DFT results

At the DFT (r2SCAN) level, the (11-20) surface of BaNiSn2 [R-3m] (8.7 Å film) (remark: doubtful) shows a D(E) averaged from about 0.2 eV below to about 0.2 eV above E$_{F}$ of 0.610 states/eV per atom.
At the DFT (r2SCAN) level, the ordered CoGe$_{0.2}$Si$_{0.8}$ (110) surface [P4/m] (4.5 Å slab) shows a mean nearest-neighbor separation of 2.294 Å, a geometric slab thickness excluding atomic radii of 3.645 Å and a minimum nearest-neighbour distance of 2.255 Å.
At the HISS level, a (100) film of ZrS (zirconium monosulfide) (~9 Å thick) shows a workfunction of 3.15 eV.
At the DFT (r2SCAN) level, a substitutional zinc impurity at the nickel site (11-fold site) in CaNi$_{6}$As$_{4}$ [P-6m2] (1/18 substitution) shows a D(E) averaged from about 0.4 eV below to about 0.4 eV above E$_{F}$ of 0.546 states/eV per atom.
According to DFT (r2SCAN), TaPt$_{2}$ [Pnma] has a theoretical energy band gap of 0.00 eV.
According to DFT (r2SCAN), CdZnPb2As4 [I-4] has a density of 6.542 g cm⁻³, a mean nearest-neighbor separation of 2.559 Å, a unit-cell edge length a of 6.075 Å, a unit-cell edge length c of 12.27 Å and a mean nearest-neighbour (NN) distance of lead for a coordination number of 4 of 2.725 Å.
At the rVV10 level, a sheet of Sc2PTe2 [R-3m] (3 layers) shows a cleavage energy E$_{cl}$ of 0.47 J/m2.
At the hybrid DFT (HSE06) level, neutral interstitial silver in AgCuIn$_{4}$ [Fmmm] (supercell of 24 atoms) (remark: doubtful) shows a D(E) averaged from about 0.4 eV below to about 0.4 eV above E$_{F}$ of 0.255 states/eV per atom.
According to hybrid DFT (HSE06), a (100) film of YSc$_{2}$Sb$_{3}$ (~8 Å slab cut parallel to the {110} planes of the cubic parent structure) has a D(E) averaged from about 0.2 eV below to about 0.2 eV above E$_{F}$ of 0.124 states/eV per atom.
At the r2SCAN+D3(BJ) level, Zr3TiS4Se4 [Cm] (remark: doubtful) shows an average electron effective mass of 0.81 m_e.
At the HLE17 level, the BaThSb$_{2}$ (11-20) surface [R-3m] (9.2 Å slab) shows a VBM depth below vacuum of 4.41 eV.
According to DFT (r2SCAN), a neutral palladium vacancy defect (site 1 of 2) in Pd$_{3}$Au [I4/mmm] (supercell of 32 atoms) has an avg. 1NN radial relaxation around the defect (+ outward, − inward) of -0.041 Å and a maximum host-atom displacement Δr$_{max}$ of 0.072 Å.